{"compound": "NaCdBi", "space_group": "F-43m", "method": "r2SCAN+rVV10", "density [g/cm^3]": 6.50, "energy relative to competing phases [meV/atom]": 47, "atomisation energy per atom [eV per atom]": 1.96, "DOS at the Fermi level [per eV per atom]": 0.01}